Rb4AuS (0001) (space group No. 166) by the study of adsorption in HSE06+D4 (starting from r2SCAN+rVV10's structures) -> energy of adsorption of CO from the D4-corrected HSE06 hybrid functional -0.20 eV
Sb2AsSe (0001) (space group No. 166) by r2SCAN+rVV10 -> specific surface energy 0.29 J/m²
ScZr2Sb (001) (space group No. 131) by r²SCAN -> specific surface energy 1.34 J/m²
Hf2N (space group No. 136) by r2SCAN+rVV10 -> net magnetization 0.00 μ_B/atom